Calculated properties

Q: What does rVV10 give for ZnAs$_2$Te in R3m?
A: The hole mass (harmonic mean over directions) is 0.223 m_e.

Q: What does vdW-DF3-opt2 give for MgTaRu$_2$ in Fm$\bar{3}$m?
A: The formation energy is -0.32 eV/atom.